Simulation summary

α-cristobalite SiO₂(101) slab terminated by 2.4 Me3SiO and 2.4 OH groups per nm² of surface, surface Si atom (bonded to O and 2 C, and to F of the adsorbate; 1.5 Å below the adsorbate-free surface's top heavy atom) beside reacted F2 (split into F (on Si) and CH3F (with CH3 from the slab, with no bond to the surface)), surface coverage 0.61 nm⁻²; HSE06 ΔSCF on r2SCAN+rVV10 geometries (remark: its lab check passed, but had no case like this; one of several forms of this termination; other products may be lower); Si 2p3/2 binding energy (referenced to the vacuum level of the adsorbate-free surface, calibrated to one measured line): 106.99 eV; Si 2p3/2 core-level shift with respect to the substrate line: -0.88 eV
(NH₂ + H)/Si(100)-(2×1) (one pair per dimer, all NH₂ on one side of the row), Si atom (in C3H9Si; bonded to 3 C, and to N of the surface) of the adsorbed product of the step N-H* + SiMe3(NMe2) → N-SiMe3* + HNMe2, surface coverage 0.85 nm⁻²; r2SCAN ΔSCF on r2SCAN+rVV10 geometries (remark: its lab check passed, but had no case like this; the product may have lower forms); Si 2p3/2 binding energy (referenced to the vacuum level of the adsorbate-free surface, calibrated to one measured line): 104.80 eV; Si 2p3/2 core-level shift with respect to the substrate line: 1.55 eV; initial-state Si 2p3/2 chemical shift referenced to the substrate signal: -0.16 eV; ΔBE_final(Si 2p3/2) vs. substrate peak: 1.71 eV
bare (010) surface of NiSi (space group Pnma, b < a and b < c), surface Si atom (bonded to 4 Ni and Si, and to Si of the adsorbate; 0.2 Å above the adsorbate-free surface's top heavy atom; one of 2 alike) beside reacted SiCl2 (split into ClSi (on Ni and Si) and Cl (on Si)), surface coverage 0.89 nm⁻²; r2SCAN ΔSCF on r2SCAN+rVV10 geometries (remark: its lab check passed, but had no case like this; the thin slab distorts; the surface is metastable, as it has a lower form; other products may be lower); E_B(Si 2p3/2) (E_F = 0, calibrated to one experimental line): 98.97 eV; Si 2p3/2 core-level shift with respect to the substrate line: -0.59 eV; initial-state Si 2p3/2 chemical shift referenced to the substrate signal: -0.49 eV; ΔBE_final(Si 2p3/2) vs. substrate peak: -0.10 eV
bare CoSi2(111), ending in a Si-Co-Si trilayer, Si atom (in H7NSi3; bonded to 3 H and N) of reacted trisilylamine (split into H7NSi3 (on Co and Si), H (on Co) and H (on Co and Si)), coverage 0.91 per nm²; r2SCAN ΔSCF on r2SCAN+rVV10 geometries (remark: its lab check passed, but had no case like this; other products may be lower); E_B(Si 2p3/2) (E_F = 0, calibrated to one experimental line): 101.04 eV; Si 2p3/2 core-level shift with respect to the substrate line: 1.65 eV; initial-state Si 2p3/2 chemical shift referenced to the substrate signal: 0.07 eV; ΔBE_final(Si 2p3/2) vs. substrate peak: 1.58 eV